Calculated properties

TiO$_2$(100) (P4$_2$/mnm) on RuAl$_2$(111)
functional: r2SCAN+rVV10
work per unit area to separate the interface into two free surfaces: 1.58 J m⁻²
shortest nearest-neighbour distance across the interface: 1.76 angstrom
interface dipole Δ: 0.76 eV

SrTl(100) on MnIr(112)
functional: r2SCAN+rVV10
work per unit area to separate the interface into two free surfaces: 2.93 J m⁻²
shortest nearest-neighbour distance across the interface: 2.77 angstrom
contact potential V$_c$: -0.21 eV

GaP(100) on InI(010)
functional: r2SCAN+rVV10
work per unit area to separate the interface into two free surfaces: 0.66 J m⁻²
shortest nearest-neighbour distance across the interface: 2.51 angstrom
interface dipole Δ: 0.99 eV

MgSe0.75Te0.25/ZnSe0.6875Te0.3125 on InP(001)
functional: HSE06 + SOC
conduction-band offset (ZnSe$_{0.6875}$Te$_{0.3125}$ minus MgSe$_{0.75}$Te$_{0.25}$): -0.401 eV
valence-band offset (MgSe$_{0.75}$Te$_{0.25}$ minus ZnSe$_{0.6875}$Te$_{0.3125}$): -0.649 eV
calculated E$_g$(MgSe$_{0.75}$Te$_{0.25}$): 2.836 eV
calculated E$_g$(ZnSe$_{0.6875}$Te$_{0.3125}$): 1.786 eV

amorphous Lu0.6Si0.4O1.7 on GaN
functional: r2SCAN
remark: a learned potential made the glass
density of the dielectric: 6.482 g cm⁻³
insulator's high-frequency relative permittivity ε$_∞$: 3.036

I-42d ZnGeAs2(100) on F-43m AlP(100), fit 2
functional: HSE06
remark: not checked against measurements
valence-band offset (ZnGeAs$_2$ minus AlP): 1.10 eV
conduction-band offset (ZnGeAs$_2$ minus AlP): -0.11 eV

CoGa$_3$ on top of InAs(110)
functional: r2SCAN
interfacial energy σ: 0.79 J m⁻²

ScAlN$_2$(110) on Pd(110)
functional: r2SCAN+rVV10
remark: an idealized interface; this method failed its lab check
inverse interface capacitance (electronic response only): -1.3 m²/F
EOT adder in the frozen-ion approximation: -0.4 angstrom

KBiS$_2$(10$\bar{1}$4) on WSe$_2$(0001)
functional: r2SCAN+rVV10
work per unit area to separate the interface into two free surfaces: 0.34 J m⁻²
shortest nearest-neighbour distance across the interface: 3.47 angstrom
interface dipole Δ: -0.21 eV

largely disordered Tl gate electrode on HfO$_2$, with 7 O/nm² at the interface
functional: r2SCAN with HSE06 band edges
remark: a learned potential made the glass; doubtful
Φ$_{Bp}$: 2.487 eV

Ru3Ta on amorphous SiO2
functional: r2SCAN with HSE06 band edges
remark: a learned potential made the glass; doubtful
Φ$_{Bp}$: 4.89 eV

F-43m GaAs(100) on P-4m2 Ga2AsP(001) [zincblende (100)], fit 4
functional: r2SCAN+rVV10 with HSE06 band edges
remark: not checked against measurements
valence-band offset (GaAs minus Ga$_2$AsP): 0.19 eV
conduction-band offset (GaAs minus Ga$_2$AsP): -0.26 eV

ZnSe$_{1-x}$Te$_x$ (x = 0.75)/CdSe heterostructure on a (001) ZnTe substrate
functional: HSE06 + SOC
conduction-band offset (CdSe minus ZnSe$_{0.25}$Te$_{0.75}$): -1.052 eV
valence-band offset (ZnSe$_{0.25}$Te$_{0.75}$ minus CdSe): 0.685 eV
calculated E$_g$(ZnSe$_{0.25}$Te$_{0.75}$): 1.748 eV
calculated E$_g$(CdSe): 1.381 eV

1L-WSeTe/1L-MoTe$_2$
functional: r2SCAN+rVV10
binding energy per unit area: 17.33 meV Å⁻²
interlayer separation: 3.916 angstrom
interface dipole Δ: -0.065 eV

MgS$_{1-x}$Te$_x$ (x = 0.8125)/Cd$_x$Mg$_{1-x}$Te (x = 0.5625) heterostructure on a (001) CdTe substrate
functional: HSE06 + SOC
conduction-band offset (Cd$_{0.5625}$Mg$_{0.4375}$Te minus MgS$_{0.1875}$Te$_{0.8125}$): -0.429 eV
valence-band offset (MgS$_{0.1875}$Te$_{0.8125}$ minus Cd$_{0.5625}$Mg$_{0.4375}$Te): -0.307 eV
calculated E$_g$(MgS$_{0.1875}$Te$_{0.8125}$): 2.677 eV
calculated E$_g$(Cd$_{0.5625}$Mg$_{0.4375}$Te): 1.941 eV

crystalline Al$_3$W gate electrode on Al$_2$O$_3$, with 2 O/nm² at the interface
functional: r2SCAN
remark: a learned potential made the glass; this method failed its lab check
Φ$_m$,eff: 3.974 eV

Pbcn CaNb2O6(100) on Fd-3m ZnGa2O4(111)
functional: r2SCAN+rVV10 with HSE06 band edges
valence-band offset (CaNb$_2$O$_6$ minus ZnGa$_2$O$_4$): -1.25 eV
conduction-band offset (CaNb$_2$O$_6$ minus ZnGa$_2$O$_4$): -0.39 eV

AlP(110) on HfO$_2$(010) (Pbca)
functional: r2SCAN+rVV10
work per unit area to separate the interface into two free surfaces: 2.10 J m⁻²
shortest nearest-neighbour distance across the interface: 1.78 angstrom
interface dipole Δ: 0.78 eV

Ir$_2$P on top of AlGaN$_2$(0001)
functional: r2SCAN
interfacial energy σ: 1.53 J m⁻²

P42/mnm MgF2(101) on R3m InSe(0001)
functional: r2SCAN+rVV10
work per unit area to separate the interface into two free surfaces: 0.23 J m⁻²
shortest nearest-neighbour distance across the interface: 2.99 angstrom
interface dipole Δ: 0.32 eV

Ge/AlAs0.75P0.25 on Ge(110)
functional: HSE06 + SOC
valence-band offset (Ge minus AlAs$_{0.75}$P$_{0.25}$): 1.342 eV
calculated E$_g$(Ge): 0.716 eV
calculated E$_g$(AlAs$_{0.75}$P$_{0.25}$): 1.983 eV

PrHg(100) on BiCuS$_2$(001)
functional: r2SCAN+rVV10
shortest nearest-neighbour distance across the interface: 2.78 angstrom
interface dipole Δ: -1.78 eV

Hf$_3$Te$_2$(001)/BaHBr(001)
functional: r2SCAN+rVV10 with HSE06 band edges
remark: this method failed a lab check: a barrier's change between two metals on one substrate
Φ$_{Bn}$: 2.04 eV
Φ$_{Bp}$: 2.04 eV

R-3m As(0001) on R-3m CdCl2(0001)
functional: r2SCAN+rVV10 with HSE06 band edges
remark: this method failed a lab check: a barrier's change between two metals on one substrate
Φ$_{Bn}$: 0.67 eV
Φ$_{Bp}$: 4.19 eV